| Formula | Space group | Method | Remark | Result |
|---|---|---|---|---|
| Ni3Dy2B6 | Cmmm | DFT-r2SCAN | metallic, and in good metals electrons carry most of the heat | bulk over shear modulus 1.34; longitudinal sound speed 6.96 km/s; transverse sound speed 4.25 km/s; mean sound speed 4.70 km/s; Debye temperature 640 K; minimum lattice thermal conductivity 1.8 W/(m K) |
| C4H12BN | P-1 | r2SCAN+rVV10 | - | electrons per atom (filled shells, N 2p) 3.9; band centre from the valence band top (filled shells, N 2p) -5.96 eV |
| C14H20O6 | P-1 | r2SCAN+rVV10 | - | bulk modulus 12 GPa |
| Cu2Pd5Fe | Fmm2 | DFT-r2SCAN | - | states at the Fermi level 0.55 per eV per atom |
| In3Zr5Se | P63/mcm | DFT-r2SCAN | - | mean interband ε2 from 800 to 2500 nm 30 |
| Fe3Mn3MgP4 | P-6m2 | DFT-r2SCAN | - | field gradient's asymmetry (Fe) 0.02 |
| NiCo2Fe | Cmme | DFT-r2SCAN | - | states at the Fermi level per eV per atom of its element (Fe 3d) 0.34; states at the Fermi level per eV per atom of its element (Co 3d) 0.53; states at the Fermi level per eV per atom of its element (Ni 3d) 0.41 |
| Y2PdGe2 | C2/m | DFT-r2SCAN | - | volume 20.8 Å³ per atom |
| CoCaF4 | I41/a | r2SCAN+U | - | energy above hull 25 meV/atom; density 3.87 g/cm³ |
| AlGaZn2Ti2 | P-6m2 | DFT-r2SCAN | - | mean Bader basin volume (Ti) 11.9 Å³; mean Bader basin volume (Zn) 18.3 Å³; mean Bader basin volume (Ga) 18.0 Å³; mean Bader basin volume (Al) 12.7 Å³ |
| Cr2NiGeO6 | R3 | r2SCAN+U | - | field gradient Vzz (Ni) 0.40 ×10²¹ V/m²; field gradient's asymmetry (Ni) 0.00; quadrupole coupling size (Ni) 1.57 MHz; highest NQR line (Ni) 0.784 MHz; field gradient Vzz (Ge) 1.81 ×10²¹ V/m²; field gradient's asymmetry (Ge) 0.00 |
| C15H16N4O4 | C2221 | r2SCAN+rVV10 | - | mean electron mass 4.10 electron masses |